At the MACE-MPA-0 (machine-learned potential) level, Cd substituting for Bi (3-fold site) in pilsenite (Bi4Te3) (R-3m) (1 in 16) shows a substitution energy E_sub of 0.61 eV.
At the r2SCAN+D3(BJ) level, scandium on the hafnium site in hafnium trisulphide (No. 11) (1-in-8 replacement) shows a substitution energy E_sub of 0.89 eV.
At the r2SCAN+D3(BJ)-ATM level, niobium on the silicon site (site 2 of 5) in 15R-carborundum (No. 160) (1-in-20 replacement) shows a substitution energy E_sub of 3.48 eV.
According to r2SCAN, gallium on the palladium site in palladium ditelluride (No. 164) (1-in-9 replacement) has a substitution energy E_sub of 0.65 eV.
According to LDA, lead on the aluminum site in intermetallic Sr2PdZnAl6 (No. 148) (1-in-24 replacement) (remark: doubtful: it includes the strain energy of another functional's geometry) has a substitution energy E_sub of 0.79 eV.
According to HSE06, antimony on the tin site (site 1 of 8) in intermetallic AuCuSn2 (No. 156) (1-in-24 replacement) has a substitution energy E_sub of 0.20 eV.
At the HSE06 level, tungsten on the scandium site (site 2 of 2) in Sc4ZnC2Bi (No. 187) (1-in-16 replacement) (remark: doubtful: it includes the strain energy of another functional's geometry) shows a substitution energy E_sub of 1.07 eV.
At the HSE06 level, calcium on the strontium site in Sr2HfAlO6 (strontium hafnium aluminum oxide) (No. 225) (1-in-8 replacement) shows a substitution energy E_sub of 0.35 eV.
At the PBEsol level, arsenic on the selenium site in K5CoSeO2 (No. 123) (1-in-4 replacement) shows a substitution energy E_sub of 2.39 eV.
At the optPBE-vdW level, sulfur on the chlorine site (2-fold site) in TaOCl2Br (No. 12) (1-in-12 replacement) shows a substitution energy E_sub of 2.30 eV.
At the LDA level, nitrogen on the sulfur site (site 2 of 2) in Pt3S2Se2Te2 (No. 156) (1-in-8 replacement) (remark: doubtful: it includes the strain energy of another functional's geometry) shows a substitution energy E_sub of 3.05 eV.
According to r2SCAN+rVV10, sulfur on the tellurium site (3-fold site) in GeBi2Te4 (No. 166) (1-in-16 replacement) has a substitution energy E_sub of -0.17 eV.
At the r2SCAN level, manganese on the cobalt site in intermetallic TiCoNiZn (No. 119) (1-in-8 replacement) shows a substitution energy E_sub of 0.96 eV.
According to r2SCAN, antimony on the tellurium site (next to 3 Ga) in a sheet of In2Ga4Te3S3 (1-in-9 replacement) (remark: doubtful) has a substitution energy E_sub of 1.48 eV.
According to r2SCAN, Li substituting for Be in Sr3BeN2O (P4/mmm) (1 in 4) has a substitution energy E_sub of 2.90 eV.
According to PBEsol, zinc on the aluminum site (next to 6 Al, 2 Cu and 4 Mo) in intermetallic Mo4NiCuAl10 (No. 47) (1-in-20 replacement) has a substitution energy E_sub of 0.69 eV.
At the PBEsol level, nitrogen on the oxygen site in Ra2CaPtO6 (radium calcium platinum oxide) (No. 225) (1-in-24 replacement) shows a substitution energy E_sub of 3.88 eV.
According to PBEsol, silver on the vanadium site in A15 V3Pd (No. 223) (1-in-24 replacement) has a substitution energy E_sub of 0.92 eV.
According to PBEsol, tin on the titanium site in B11 TiAg (No. 129) (1-in-16 replacement) has a substitution energy E_sub of -0.26 eV.
At the PBEsol level, scandium on the gold site in delta-AuSn (1-in-16 replacement) (remark: doubtful) shows a substitution energy E_sub of -0.27 eV.
At the r2SCAN level, copper on the nickel site in intermetallic W2RuNi (No. 123) (1-in-8 replacement) shows a substitution energy E_sub of 0.64 eV.
At the mBEEF level, Bi substituting for Ge (5-fold site) in Y2TaPt4Ge3 (C222) (1 in 9) (remark: doubtful: it includes the strain energy of another functional's geometry) shows a substitution energy E_sub of 1.58 eV.
At the PBEsol level, iron on the cobalt site in intermetallic Nb2CoNi3 (No. 194) (1-in-6 replacement) shows a substitution energy E_sub of 0.03 eV.
According to optB88-vdW, B substituting for Cu in La2Cu2O5 (Pbam) (1 in 8) (remark: doubtful: it includes the strain energy of another functional's geometry) has a substitution energy E_sub of -3.34 eV.